Simulation summary

At the r2SCAN level, Fe at the Si position in alpha-quartz silica in P3₂21, trigonal shows a Bader charge of the Fe atom (defect charge +1) of 1.98 e, a Bader charge of the Fe atom (defect charge 0) of 1.94 e, a Bader charge of the Fe atom (defect charge -1) of 1.87 e and a Bader charge of the Fe atom (defect charge -2) of 1.42 e.

At the r2SCAN level, Fe at the Ti position in tetragonal lead titanate shows a Bader charge of the Fe atom (defect charge +1) of 1.93 e, a Bader charge of the Fe atom (defect charge -1) of 1.80 e and a Bader charge of the Fe atom (defect charge -2) of 1.56 e.

According to HSE06, Fe_Mo–H_ad complex in free-standing monolayer 2H-MoS₂ (remark: such sites, shapes and spins missed their lab check) has a Bader charge of the Fe atom (charge -1) of 0.92 e, a distance from the H atom to its nearest neighbour, S (charge -1) of 1.35 Å, a height of the H atom above the sheet's outer atomic plane (charge -1) of 1.09 Å, a Bader charge of the H atom (charge -1) of -0.01 e, a net spin moment (charge -2) of 3 μB and a distance from the Fe atom to its nearest neighbour, S (charge -2) of 2.24 Å.

According to r2SCAN+rVV10, interstitial Fe in h-BN in P63/mmc (remark: this charge state isn't settled) has a Bader charge of the Fe atom (defect charge +2) of 1.29 e and a Bader charge of the Fe atom (defect charge -1) of 0.35 e.

According to r2SCAN, interstitial Fe in wurtzite indium nitride in P6₃mc, hexagonal has a Bader charge of the Fe atom (defect charge +3) of 1.22 e and a Bader charge of the Fe atom (defect charge +2) of 0.96 e.

At the r2SCAN+rVV10 level, a top Fe atom (originally bonded to 5 Cl) carrying 1 PMe3 on FeCl₂(101̄4) slab (1.50 nm² cell) shows a Bader charge of the Fe atom of 1.23 e, a total Bader charge of the ligands of 0.19 e, an outward displacement of the Fe atom of 0.42 Å, a length of the Fe atom's shortest bond to the surface of 2.35 Å and a number of the Fe atom's remaining bonds to the surface of 5.

At the r2SCAN level, interstitial Fe in zincblende zinc selenide shows a Bader charge of the Fe atom (defect charge +2) of 0.91 e, a Bader charge of the Fe atom (defect charge +1) of 0.64 e and a Bader charge of the Fe atom (defect charge 0) of 0.34 e.

According to r2SCAN, interstitial Fe in ordered In₀.₁₂₅Al₀.₈₇₅N in Cm, monoclinic (an ordered alloy) has a Bader charge of the Fe atom (defect charge +3) of 1.03 e, a Bader charge of the Fe atom (defect charge +2) of 0.71 e, a Bader charge of the Fe atom (defect charge +1) of 0.41 e and a Bader charge of the Fe atom (defect charge 0) of -0.19 e.

At the r2SCAN+rVV10 level, a top Fe atom (originally bonded to 5 O) carrying 2 acac (the surface has 2 H on its O atoms) on α-Fe₂O₃ (011̄2), clean surface (1.35 nm² cell) (remark: a state may be metastable; crowded by its periodic images) shows a Bader charge of the Fe atom of 1.89 e, a total Bader charge of the ligands of -1.29 e, an outward displacement of the Fe atom of 1.20 Å, a length of the Fe atom's shortest bond to the surface of 1.95 Å and a number of the Fe atom's remaining bonds to the surface of 3.

At the r2SCAN level, interstitial Fe in sinoite (disilicon dinitride oxide) shows a Bader charge of the Fe atom (defect charge +2) of 1.38 e, a Bader charge of the Fe atom (defect charge +1) of 0.83 e, a Bader charge of the Fe atom (defect charge -1) of -0.19 e, a Bader charge of the Fe atom (defect charge -2) of -0.70 e and a Bader charge of the Fe atom (defect charge -3) of -0.71 e.